Simulation summary

Calculations on Nb$_2$S$_7$Sr$_3$ (No. 12) with r2SCAN meta-GGA yield a volume of 23.7 Å³/atom.

With PBE+D3(BJ), we obtain for WSSe (P-3m1) a volume of 18.6 Å³/atom.